Computed values

formula	case	theory	remark	total electron-impact ionization cross section at 20 eV [Å²]	total electron-impact ionization cross section at 30 eV [Å²]	total electron-impact ionization cross section at 50 eV [Å²]	total electron-impact ionization cross section at 70 eV [Å²]	total electron-impact ionization cross section at 100 eV [Å²]	total electron-impact ionization cross section at 200 eV [Å²]
gaseous TiF4	name: titanium tetrafluoride	binary-encounter-Bethe (BEB) theory on G0W0 levels//ωB97X-D3(BJ)	not checked against measurements	0.977	3.28	5.79	6.97	7.60	7.14